Computed values

When N on O's site next to W on Hf's site in HfZrO4 (Pc) (an ordered alloy, in its lowest form at each charge) is calculated with r2SCAN (remark: the supercell may bias an open shell's anisotropy; not checked against measurements), the minimum principal component of the elastic dipole tensor for q = 0 (positive = expansive) is -1.5 eV, the median of the three elastic dipole tensor eigenvalues for the defect with charge 0 (positive when the crystal tends to expand) is 1.4 eV and the P1 in the 0 charge state (elastic dipole principal values ordered P1 ≥ P2 ≥ P3, positive for dilatation of the crystal) is 7.0 eV.
We ran r²SCAN+rVV10 on the reaction HI(g) → I(surface) + 1/2 H2(g) on clean (2×2) adatom-reconstructed Si(111) surface, with rest atoms, after uptake of 3.9 I atoms/nm² (1.53 nm² supercell) (remark: this method missed its lab check on metals; a rebuilt layer, which a real surface needn't reach) and found that its integral reaction energy at this coverage, averaged from zero coverage is -1.99 eV.
We ran r2SCAN on O_As-Si_Al in zinc-blende AlAs (charge 0, C3v symmetry, local vibrational mode: the 7th highest of 8, shared by the defect's O and Si, in a phonon gap) and found that its mode kinetic energy fraction on the defect Si is 0.36, its mode kinetic energy fraction on the defect O is 0.23, its proportion of the vibrational mode's kinetic energy carried by an As neighbour 2.45 Å away from the Si of the defect (greatest share of 3 such neighbours) is 0.04, its mode kinetic energy fraction on As at 2.45 Å from the defect Si atom (2nd highest value among 3 such neighbors) is 0.04, its proportion of the vibrational mode's kinetic energy carried by an As neighbour 2.45 Å away from the Si of the defect (3rd greatest share of 3 such neighbours) is 0.04 and its fraction of the mode's kinetic energy on a nearby As atom is 0.03.
We ran HSE06 on S on O's site next to W on Hf's site in monoclinic HfO2 (P21/c) (in its lowest form at each charge) (remark: not checked against measurements) and found that its lowest diagonal component of the elastic dipole tensor in its principal axes, for charge state +2 and a Fermi level at the valence band edge (positive if it swells the crystal) is -6.3 eV, its middle eigenvalue of the elastic dipole tensor, charge state +2, EF at the valence band maximum (positive for lattice expansion) is 0.6 eV and its elastic dipole tensor, max. principal value (q = +2, EF at VBM, > 0 for expansion) is 15.5 eV.
When SiH3(NMe2) adsorbed on α-quartz SiO2(0001) with 9.7 F per nm² (molecularly adsorbed at 0.70 per nm²) is calculated with rev-vdW-DF2//r²SCAN+rVV10 (remark: not checked against measurements), the adsorption energy (negative if bound) is -0.26 eV.
We ran B2GP-PLYP-D3(BJ)//ωB97X-D3(BJ) on the gas-phase ion-pair formation e⁻ + Ti(NMe2)2(OH)2 → Ti(NMe2)(OH)2⁻ + NMe2⁺ (rearranged) + e⁻ (remark: not checked against measurements; a ground state's spin is unsure) and found that its minimum energy thermochemically required for the reaction at 0 K is 8.91 eV.
We ran HSE06 on r²SCAN geometries on an In atom (with a share of the trapped electrons; neighbours O at 2.07, 2.10 and 2.19 Å; nearest metal In at 2.66 Å; 1.47 Å from the defect) at an O vacancy (charge 0; the missing O was bonded to 3 In; nearest metals In at 1.5 Å, In at 2.3 Å, In at 2.8 Å, In at 3.8 Å and In at 3.9 Å) in amorphous In-Ga-Zn oxide (In:Ga:Zn = 4:1:1) (remark: such values missed their lab check, which had only other elements; a learned potential made the glass; includes a lasting rearrangement of the glass) and found that its quadrupole coupling constant C_Q of ¹¹⁵In is -479 MHz and its electric-field-gradient (EFG) asymmetry η is 0.29.
We ran HSE06 on Ir on Ga's site in wurtzite GaN (P63mc) (charge +1, spin 1/2, about Cs symmetry, nucleus: Ga with 4 N at 1.93 to 1.99 Å, 3.13 Å from the atom with the most spin, mean of 2 alike) and found that its nuclear quadrupole coupling constant (NQCC) of gallium-69 is 14.7 MHz, its EFG asymmetry (Vxx − Vyy)/Vzz is 0.65, its integrated spin magnetization in the atom's Voronoi volume is 0.000 electrons, its spin-up minus spin-down s occupation in the atom's PAW sphere is -0.001 electrons, its spin-up minus spin-down p occupation in the atom's PAW sphere is -0.001 electrons and its d-orbital spin population in the atom's PAW sphere is 0.001 electrons.
We ran r2SCAN on interstitially incorporated K in amorphous HfAl2O5 (charge +1 e, most stable site in each amorphous cell, cell-averaged) (remark: a learned potential made the glass) and found that its net Bader charge of K is 0.81 e and its M_tot is 0.0 μB.
When N2O adsorbed on Rh(111) precovered with hexafluoroacetylacetonate at 1.3 per nm² (1.57 nm² cell, hfac: hexafluoroacetylacetonate) is calculated with optB88-vdW//rev-vdW-DF2 (remark: the same calculation in rev-vdW-DF2 missed its lab check on clean surfaces), the adsorption energy E_ads (negative = bound) is -0.57 eV.
We ran r2SCAN on an O atom (bonded to 2 In and 2 Zn; 2.68 Å from the defect) at an O vacancy (charge 0; the missing O was bonded to 2 In, 1 Ga and 1 Zn; nearest metals Ga at 2.2 Å, Zn at 2.2 Å, In at 2.3 Å, In at 2.6 Å and In at 3.0 Å) in In-Ga-Zn oxide (amorphous, 2:1:1 metal atomic ratio) (remark: such values missed their lab check; a learned potential made the glass; includes a lasting rearrangement of the glass) and found that its C_Q(¹⁷O) is 2.35 MHz and its electric-field-gradient (EFG) asymmetry η is 0.28.
We ran ωB97X-D3(BJ) on the transition state of the gas-phase protolysis SiH2I2 + (CH3)3CNH2 → SiHI2NHC(CH3)3 + H2 (singlet path) and found that its length of the Si-H bond being cleaved is 1.81 Å, its Mayer bond order of the scissile silicon–hydrogen bond is 0.49, its length of the H-N bond being cleaved is 1.28 Å, its Mayer bond order of the scissile hydrogen–nitrogen bond is 0.38, its bond-forming Si···N distance is 1.83 Å and its Mayer bond order of the forming Si-N bond is 0.86.
When solid Zr2(C6H15NSi)2(NMe2)4 (C6H15NSi has SMILES CC[Si]([N-2])(CC)CC) (hypothetical molecular crystal built by substitution into the Ti analogue's structure, P21/c, 2 f.u. per primitive cell) is calculated with rev-vdW-DF2, the crystal density is 1.303 g/cc, the unit-cell length along the unique axis is 12.839 Å and the lowest Γ-point optical phonon wavenumber is 25 cm⁻¹.
When FE Hf0.5Zr0.5O2(001) (Pca2_1) between Si-terminated CoSi2(001) plates with no voltage across them (8 cation planes thick, ordered alloy, fluorite-type CoSi2 strained to fit the film, abrupt single-domain model, polarization counted from cubic fluorite, with 1/2 F added for each outermost cation at its top interface, polarized away from the top interface) is calculated with r²SCAN+rVV10 (remark: not checked against measurements; the electrode is strained by up to 5.1%; an electrode reconstructed), the zero-field Pz of the mid-film structure (cubic fluorite reference) is 54.8 μC/cm², the mid-film electric displacement is 54.8 μC/cm² and the out-of-plane strain εzz in the middle of the film (vs. bulk at the same in-plane lattice constants) is 0.0 %.
When Mn_Ga at the Ga core of the Lomer edge dislocation in cubic GaAs (F-43m, No. 216) (Burgers vector 1/2⟨110⟩, line along ⟨110⟩, glide plane (001), core structure: 5/7 ring, one defect per 16.0 Å of line) is calculated with HSE06 on r²SCAN geometries (remark: the same calculation in r2SCAN missed its lab check in Si; may be much too strong, as the cell's other dislocations add to the shear; includes the potential of a charged line, which depends on the cell; the crystal between the cell's cores is strongly sheared), the defect–dislocation binding energy for q = -1, positive for attraction is 0.32 eV.
When F_O-Ga_Al in alpha-Al2O3 (charge 0, spin 1/2, about C1 symmetry, nucleus: F with 3 Al at 1.80 to 2.10 Å, part of the defect, 2.29 Å from the atom with the most spin) is calculated with HSE06 (remark: this charge is never the stable one), the integrated spin magnetization in the atom's Voronoi volume is 0.114 electrons, the spin-up minus spin-down s occupation in the atom's PAW sphere is 0.013 electrons and the spin-up minus spin-down p occupation in the atom's PAW sphere is 0.040 electrons.
We ran r²SCAN+rVV10 on the band of the Ge-H stretch of GeH bonded to three Ge (2 modes per cell) at the reacting site after the step B2H6(g) → BH3* + BH3(g) (at two bonded surface atoms (bare Ge and bare Ge)) on otherwise H-covered Ge(110) (1.4 nm² cell) (remark: the product may have lower forms) and found that its harmonic vibrational frequency of the band's lowest mode is 2045 cm⁻¹ and its harmonic vibrational frequency of the band's highest mode is 2069 cm⁻¹.
We ran r2SCAN on K on Ti's site in TiAl3 (I4/mmm) (remark: not checked against measurements) and found that its solution energy of K relative to bulk K and bulk Ti is 5.54 eV.
When N_O-Ti_Hf in hafnon (HfSiO4) (energetically preferred configuration in each charge state) is calculated with HSE06 (remark: not checked against measurements), the hydrostatic strain-induced shift in formation energy for charge state q = -1 at ΔV/V = -1.5%, with EF at the valence band maximum is -60 meV, the hydrostatic strain-induced shift in formation energy for charge state q = -1 at ΔV/V = +1.5%, with EF at the valence band maximum is 42 meV, the ΔE_form (-2% biaxial strain, (001) plane, q = -1, EF at VBM) is -243 meV, the ΔE_form (+2% biaxial strain, (001) plane, q = -1, EF at VBM) is 103 meV, the strain-induced shift in formation energy for the lowest-energy defect orientation, uniaxial stress along [100], -1% strain, q = -1, EF = E_VBM is -57 meV and the strain-induced shift in formation energy for the lowest-energy defect orientation, uniaxial stress along [100], +1% strain, q = -1, EF = E_VBM is 23 meV.
We ran PBE0-D3(BJ)/SMD//B3LYP-D4 on Si-Si scission by HF(aq) (Si model cluster: Si(SiH3)(OH)2-SiH3) (6 added explicit waters, c(etchant) = 1 mol/L, along the associative path) (remark: this method missed its lab check; the change with temperature is unreliable; rough, as its top isn't a saddle) and found that its common logarithm of the transition-state theory (TST) rate per bond per second in 1 molar etchant at 80 °C is 0.9.
When the reaction Ir(cod)* + O* → Ir(cyclo[CCH2CH2CHCHCH2CH2CH])* + OH* on Ir(100) (cod: 1,5-cyclooctadiene) is calculated with rev-vdW-DF2, the stretched C-H bond length in the TS geometry (bond breaking) is 1.33 Å, the H-O bond length in the transition state (forming bond) is 1.38 Å, the magnitude of the TS imaginary frequency with the slab atoms held fixed is 1321 cm⁻¹, the q_ads(TS), net Bader charge is -0.42 e and the zero-point energy contribution to the forward activation barrier is -0.20 eV.
When Be_B-H_i in hexagonal BN (at the measured lattice, charge 0, atom: N with 2 B at 1.40 to 1.41 Å and 1 Be at 1.54 Å, 1.5 Å from the defect) is calculated with r²SCAN ΔSCF (remark: such values missed their lab check), the N 1s BE shift vs. pristine crystal is -1.40 eV, the initial-state term of ΔEB(N 1s) (defective minus perfect crystal) is -1.41 eV and the screening contribution to the N 1s binding-energy shift with respect to the pristine crystal is 0.01 eV.
We ran r²SCAN+rVV10 on vacancy-compensated Y-doped Pca2₁ HfO2 (Y on 6.25% of cation sites, vacancies on 1.56% of O sites) with the dopants filling adjacent cation planes normal to b in turn (fully relaxed (zero stress), Hf30Y2O63 supercell, single ferroelectric domain, Voigt axes 1 ∥ long lattice vector and 3 ∥ P counted from fluorite) (remark: not checked against measurements) and found that its C11 is 389 GPa, its C22 is 395 GPa, its C33 is 386 GPa, its C23 is 126 GPa, its C13 is 113 GPa and its C12 is 150 GPa.
When the reaction NMe2* → MeN=CH2* + H* (ligand's decomposition on a metal; following HNMe2 → NMe2* + H) on clean tantalum (110) surface (1.23 nm² supercell) is calculated with rev-vdW-DF2//r²SCAN+rVV10 (remark: not checked against measurements; other bonds change too; the starting surface has a lower form), the energy of reaction is -2.58 eV.
We ran PBE0-D3(BJ)/SMD//B3LYP-D4 on the aqueous oxidation of the Si-Si bond of SiH(OSiH3)(SiH3)-SiH3 (a cluster model of silicon's native oxide) by peracetic acid with HF (multi-step oxidation pathway, 3 extra explicit waters, 1 mol L⁻¹ pre-associated etchant) (remark: this method missed its lab check) and found that its ΔG of the reactant complex vs. separated reactants (25 °C) is 21.2 kJ mol⁻¹, its G_rel of the 1st TS (Si–O formation with 3-fold H transfer, 25 °C, separated reactants as reference) is 81.5 kJ mol⁻¹, its ΔG(INT) vs. separated reactants (adduct, 25 °C) is 73.6 kJ mol⁻¹, its ΔG‡ of TS2 for Si–O formation with Si–Si cleavage, O–O cleavage and H transfer at 25 °C, measured from the separated reactants is 81.8 kJ mol⁻¹ and its Gibbs free energy of the product complex relative to the separated reactants at 25 °C is -484.9 kJ mol⁻¹.
We ran HISS on a threefold-coordinated Ge with two Si and one Ge neighbours and an unpaired dangling bond, near SiO2 on relaxed Si0.25Ge0.75(001) (1.4 Å into the Si0.25Ge0.75 from interface 1, total charge 0, reaction: Ge• + NH3 → Ge-NH2 + H) (remark: one path at one site in one model; the bonds that change differ from those named; the released atom ends up bonded, not free; an end point may not be fully relaxed; not checked against measurements) and found that its transition-state energy relative to the isolated neutral dangling bond and gas-phase NH3 is 2.04 eV.
We ran BEEF-vdW on rev-vdW-DF2 geometries on an ordered monolayer of the carboxylic acid C12H24O2 (R-COOH → RCOO* + H*, R = undecyl, H* on a surface anion) on clean rutile SnO2 (110) surface (grafting density 3.11 molecules/nm², 2 per simulation cell) (remark: this kind of calculation missed its lab check; sensitive to the slab's thickness; such changes were mostly too negative) and found that its work function change upon coating (vacuum level shift, no band bending) is -1.67 eV.
We ran RPBE//r²SCAN+rVV10 on the reaction C(CH3)3* → H* + CH2C(CH3)2(g) (β-hydride elimination; the group's β H atom goes to a surface P atom that is bonded to its site) at two bonded surface atoms (In-C(CH3)3 and bare P) on otherwise clean InP(110) (1.47 nm² cell) (remark: not checked against measurements) and found that its ΔE to the non-interacting products (reaction energy) is 0.16 eV.
We ran ωB97X-D3(BJ) on the product complex of the gas-phase ligand exchange RuOF4 + Al(CH3)2Cl → RuOClF3 + Al(CH3)2F (singlet) and found that its distance between the Al and F atoms that become bonded in the reaction is 1.82 Å and its MBO(Al–F) for the bond formed during the reaction is 0.55.
When Ag on Mo's site in MoC (P-6m2) is calculated with r2SCAN, the Ag Bader charge is 0.31 e, the atomic magnetic moment of silver is 0 μB, the defect relaxation volume is 3.0 Å3, the shortest silver-carbon distance is 2.34 Å and the shortest silver-molybdenum distance is 2.79 Å.
We ran HSE06 on F_O-F_O in α-quartz GeO2 (charge +1, spin 1/2, about C1 symmetry, nucleus: O with 2 Ge at 1.73 to 1.74 Å, 1.73 Å from the atom with the most spin) (remark: this charge is never the stable one) and found that its spin-up minus spin-down p occupation in the atom's PAW sphere is 0.045 electrons.
When an O atom (bonded to 3 In; 3.09 Å from the defect) at an O vacancy holding one H (charge +1; as H on metal; the missing O was bonded to 2 In, 1 Ga and 1 Zn; nearest metals Zn at 2.0 Å, In at 2.2 Å, In at 2.3 Å, Ga at 2.5 Å and In at 3.3 Å) in amorphous In-Ga-Zn oxide (In:Ga:Zn = 1:2:1) is calculated with r2SCAN (remark: such values missed their lab check; a learned potential made the glass), the C_Q(¹⁷O) is 5.14 MHz and the electric-field-gradient (EFG) asymmetry η is 0.53.